DFT results

PET-MAD-S 1.6 (machine-learned potential) predicts that AsF6LiRb2 in No. 225 has a formation energy of -2.74 eV/atom.
PBEsol gives Al3As3InSb in No. 156 a formation energy of -0.27 eV/atom.
PET-OMat-S+D3(BJ) (machine-learned potential) predicts that HfS2 in No. 12 has a formation energy of -1.64 eV/atom.
SOGGA predicts that Ag2BeSnTe4 in No. 82 has a formation energy of -0.11 eV/atom.
SevenNet-0 (machine-learned potential) gives Br4O4Sm3Y in No. 107 (remark: doubtful: it relaxed to a cell whose proportions differ from the given one's by over 8%) a formation energy of -2.99 eV/atom.
PBEsol+D3 gives chalcopyrite CdGeP2 in No. 122 a formation energy of -0.13 eV/atom. Measurements on it find a formation enthalpy of -97.2 kJ/mol, or -0.252 eV/atom.
HSE06 predicts that Mg6O5Se in No. 157 (remark: doubtful: it includes the strain energy of another functional's geometry) has a formation energy of -2.46 eV/atom.
r²SCAN+rVV10 predicts that Al4NiSi in No. 123 has a formation energy of -0.24 eV/atom.
PBEsol gives AcAg2BSeS3 in P1 a formation energy of -0.86 eV/atom.
TPSS gives PdPt in No. 141 a formation energy of -0.02 eV/atom.
SevenNet-l3i5 (machine-learned potential) gives BaSrGa4O8 in F-43m a formation energy of -1.91 eV/atom.
PBEsol predicts that KBiZr2O6 in P4mm has a formation energy of -2.64 eV/atom.
vdW-DF2 predicts that InLaTe2 in No. 160 has a formation energy of -1.19 eV/atom.
r²SCAN gives Lu2O4Pb in No. 63 a formation energy of -3.00 eV/atom.
PET-OMAD-S (machine-learned potential) gives AlCu2GaS4 in No. 121 a formation energy of -0.72 eV/atom.
rSCAN predicts that RuAg in P4/mmm (remark: doubtful: it includes the strain energy of another functional's geometry) has a formation energy of 0.67 eV/atom.
r²SCAN+D3(BJ) gives MoSSe in No. 156 a formation energy of -0.90 eV/atom.
r²SCAN predicts that MoIr in Amm2 has a formation energy of -0.19 eV/atom.
PET-OMat-S (machine-learned potential) gives Al2NiPt3Y2 in No. 156 a formation energy of -1.04 eV/atom.
r²SCAN predicts that MoNiRuW in No. 47 has a formation energy of 0.01 eV/atom.
HSE06 gives Mo2Rh in No. 227 a formation energy of 0.21 eV/atom.
PBEsol predicts that Cs2I2K2O in No. 139 has a formation energy of -1.47 eV/atom.
r²SCAN predicts that O2Si in No. 82 has a formation energy of -3.01 eV/atom. Measurements on O2Si (low quartz (α-quartz), P3121) find a formation enthalpy of -910.9 kJ/mol (298 K).
vdW-DF3-opt1 gives MgZn3S2SeTe in Pm a formation energy of -0.79 eV/atom.